Computed values

r2SCAN gives Pb5Tc2O12 [C2/c] a weighted surface energy of the Wulff shape of 0.19 J m-2, a dominant facet family's share of the equilibrium crystal shape (ECS) area of 62 %, a flatness of the Wulff polyhedron of 1.6, an elongation of the Wulff shape of 1.36 and an E_form (5 nm NP) of -1.380 eV atom⁻¹.